Calculated properties

Q: What does HSE06 give for Al hopping along Si²⁺-CH2(for O)-Si²⁺ at a thick Si(001)/SiO2 interface, model F (across 12: Si-O-Si 141°) at -0.1% strain with charge +1?
A: The E<sub>f</sub> (relative to the atom in c-Si and the same-charge host) is 2.02 eV.

Task: estimate the HSE06 (VASP, on relaxed structures, arrangements: 3) result for lithium migrating across the O–Si(IV)–O unit around site 21 at a thick interface between Si(001) and SiO<sub>2</sub> (model D, total charge +1, 135° and 130° Si–O–Si bridges).
Answer: E<sub>f</sub> (relative to the atom in c-Si and the same-charge host) -2.83 eV